DFT results

compound  space group  case  method  remark  result
Sn2O3  R-3  S on O's site  r²SCAN+rVV10 with HSE06 band edges  -  (+1/0) level relative to the valence band maximum 0.26 eV; (0/-2) level's depth below the conduction band minimum 0.58 eV
orthorhombic Ta₆Cr₅Ru  No. 71  -  r²SCAN  -  TC 301 K
V2AuSn  I4/mmm  -  r²SCAN  -  Au quadrupolar coupling magnitude 304 MHz; highest ν_NQR(Au) 152 MHz
Co-Y metallic glass (21 at.% Y, balance Co)  -  -  r²SCAN  a learned potential made the glass; the density missed its lab check  mean coordination by solid-angle shells 11.980; mean bond length by solid-angle shells 2.724 Å
monolayer BiOBr on Al(100)  -  -  r²SCAN+rVV10 with HSE06 band edges  this method failed a lab check: a barrier's change between two contacts, against spectra  n-type SBH -0.411 eV
monoclinic NaCdF₄  No. 14  -  r²SCAN shifted to the HSE06 gap  -  direct optical absorption coefficient α at λ = 589 nm 16 per μm
monoclinic MgMo₂O₇  No. 14  300 K  r²SCAN  -  frequency at which the normalised accumulated lattice thermal conductivity for 100 nm crystallites reaches 50% 56 cm-1; frequency at which the normalised accumulated lattice thermal conductivity for 100 nm crystallites reaches 90% 293 cm-1
hexagonal BeS  No. 186  holes  r²SCAN + SOC  -  Seebeck coefficient (1e+18 cm⁻³ doping, 600 K) 656 μV/K; Seebeck coefficient (1e+19 cm⁻³ doping, 600 K) 459 μV/K; Seebeck coefficient (1e+20 cm⁻³ doping, 600 K) 271 μV/K; Seebeck coefficient (1e+21 cm⁻³ doping, 600 K) 119 μV/K
hexagonal Ti₆IrBi₂  No. 189  -  r²SCAN  -  iridium electric field gradient (Vzz) 36.8 ×10²¹ V/m²; (Vxx − Vyy)/Vzz at the Ir site 0.09; Ir quadrupolar coupling magnitude 725 MHz; highest ν_NQR(Ir) 363 MHz
tetragonal Bi₃O₂Se₃  No. 139  CB electrons  r²SCAN + SOC  The undoped crystal's own electrons and holes change the coefficient by 10 μV/K or more up to 10¹⁸ per cm³ at 300 K, up to 10¹⁹ at 600 K and up to 10²⁰ at 900 K, and the second set's often at heavier doping and lower temperature too. Those values hang on the gap, and on giving electrons and holes the same relaxation time. r2SCAN usually makes a gap too narrow  max. power factor/τ (Seebeck magnitude ≥ 100 μV/K, T = 600 K) 15 ×10¹⁰ W/(m K² s); max. power factor/τ (Seebeck magnitude ≥ 100 μV/K, T = 900 K) 21 ×10¹⁰ W/(m K² s)
rhombohedral BiAuS₂  No. 166  -  r²SCAN+rVV10  -  gold electric field gradient (Vzz) -48.3 ×10²¹ V/m²; (Vxx − Vyy)/Vzz at the Au site 0.00
ZrTi6Mo2  P-3m1  -  r²SCAN  -  θCW 140 K